{"compound": "clean W(110)", "system": "ordered monolayer of the phosphonic acid C12H11O3P (R-PO(OH)2 → RPO3H* + ½ H2, R = biphenyl-4-yl)", "method": "rev-vdW-DF2", "remark": "not checked against measurements; a small difference, which magnifies errors", "reaction energy per additional molecule as coverage goes from 3.54 to 4.04 nm⁻² (negative if favourable) [eV]": -3.5, "reaction energy per additional molecule as coverage goes from 4.04 to 4.72 nm⁻² (negative if favourable) [eV]": -5.1}
{"compound": "clean Mo(110)", "system": "inhibitor layer of octylphosphonic acid (bound by OctPO3H2 → PC8H18O3* + ½ H2), 1.54 nm² surface unit cell", "method": "RPBE//r2SCAN+rVV10", "remark": "r2SCAN+rVV10 missed its lab check on layers' densities and losses", "ΔE_rxn per added molecule, 3.9 → 4.6 nm⁻² [eV]": -0.33, "ΔE_rxn per added molecule, 4.6 → 5.2 nm⁻² [eV]": 1.78, "ΔE_rxn per added molecule, 5.2 → 5.9 nm⁻² [eV]": 4.47}
{"compound": "amorphous Al2O3 with 7.2 OH per nm²", "system": "inhibitor layer of (dimethylamino)trimethylsilane (bound by SiMe3(NMe2) + H* → SiC3H9* + C2H7N), 1.11 nm² cell", "method": "ωB97M-V//r2SCAN+rVV10", "remark": "r2SCAN+rVV10 missed its lab check on layers' densities and losses; one patch of a glass that a learned potential made; the slab has a lower form", "ΔE_rxn per added molecule, 0 → 0.9 nm⁻² [eV]": -1.12, "ΔE_rxn per added molecule, 0.9 → 1.8 nm⁻² [eV]": -1.16, "ΔE_rxn per added molecule, 1.8 → 2.7 nm⁻² [eV]": -1.02, "ΔE_rxn per added molecule, 2.7 → 3.6 nm⁻² [eV]": -0.47}
{"compound": "a-SiO2 slab with 4.1 surface OH per nm²", "system": "inhibitor layer of 1-hexyne (bound by BuCCH + H* → C6H11*), 1.45 nm² surface unit cell", "method": "rev-vdW-DF2//r2SCAN+rVV10", "remark": "r2SCAN+rVV10 missed its lab check on layers' densities and losses; one patch of a glass that a learned potential made; the slab has a lower form; this layer may not form", "ΔE_rxn per added molecule, 0 → 0.7 nm⁻² [eV]": -1.84, "ΔE_rxn per added molecule, 0.7 → 1.4 nm⁻² [eV]": -1.37, "ΔE_rxn per added molecule, 1.4 → 2.1 nm⁻² [eV]": -1.74, "ΔE_rxn per added molecule, 2.1 → 2.8 nm⁻² [eV]": -1.62, "ΔE_rxn per added molecule, 2.8 → 3.4 nm⁻² [eV]": -1.44, "ΔE_rxn per added molecule, 3.4 → 4.1 nm⁻² [eV]": -0.99}
{"compound": "clean Ru(0001)", "system": "inhibitor layer of 1,2,4-triazole (bound by triazole → C2H3N3*), 1.57 nm² surface unit cell", "method": "rev-vdW-DF2//r2SCAN+rVV10", "remark": "r2SCAN+rVV10 missed its lab check on layers' densities and losses", "ΔE_rxn per added molecule, 0 → 0.6 nm⁻² [eV]": -3.25, "ΔE_rxn per added molecule, 0.6 → 1.3 nm⁻² [eV]": -2.97, "ΔE_rxn per added molecule, 1.3 → 1.9 nm⁻² [eV]": -2.80, "ΔE_rxn per added molecule, 1.9 → 2.5 nm⁻² [eV]": -2.99, "ΔE_rxn per added molecule, 2.5 → 3.2 nm⁻² [eV]": -2.71, "ΔE_rxn per added molecule, 3.2 → 3.8 nm⁻² [eV]": -2.68}
{"compound": "bare Cu(111)", "system": "inhibitor layer of butanethiol (bound by BuSH → C4H9S* + ½ H2), 1.48 nm² cell", "method": "RPBE//r2SCAN+rVV10", "remark": "r2SCAN+rVV10 missed its lab check on layers' densities and losses", "ΔE_rxn per added molecule, 0 → 0.7 nm⁻² [eV]": -0.04, "ΔE_rxn per added molecule, 0.7 → 1.3 nm⁻² [eV]": -0.10, "ΔE_rxn per added molecule, 1.3 → 2 nm⁻² [eV]": 0.24, "ΔE_rxn per added molecule, 2 → 2.7 nm⁻² [eV]": -0.04, "ΔE_rxn per added molecule, 2.7 → 3.4 nm⁻² [eV]": -0.02, "ΔE_rxn per added molecule, 3.4 → 4 nm⁻² [eV]": 0.14}
{"compound": "adsorbate-free monoclinic HfO2(-111) surface", "system": "ordered monolayer of the phosphonic acid C12H11O3P (R-PO(OH)2 → RPO3H* + H*, R = biphenyl-4-yl, H* on a surface anion)", "method": "rev-vdW-DF2", "remark": "not checked against measurements; a small difference, which magnifies errors; at one density or more, a proton has passed between the heads, so the equation gives their average form", "reaction energy per additional molecule as coverage goes from 2.29 to 4.58 nm⁻² (negative if favourable) [eV]": -2.4}